{"formula": "zinc-blende GaAs", "sg": "F-43m", "case": "interstitial P, charge -1", "xc": "DFT-HSE06", "remark": "from a small supercell, whose images affect the defect strongly", "shortest P–As interatomic distance [Å]": 2.26, "spring constant for stretching between phosphorus and the closest arsenic atom [eV/Å²]": 10.9, "shortest P–Ga interatomic distance [Å]": 2.26, "spring constant for stretching between phosphorus and the closest gallium atom [eV/Å²]": 10.0, "interatomic distance r_P–Ga (2nd nearest Ga) [Å]": 2.31, "P–Ga stretching force constant for the 2nd nearest Ga atom [eV/Å²]": 8.5}